Calculated properties

According to r2SCAN meta-GGA, Ti4BBi2 (#87) has a states at Fermi level with spin-orbit coupling of 0.55 per eV per atom.
According to HSE06 hybrid DFT, RbLiCrO4 (P31c) has a calculated band gap of 4.4 eV.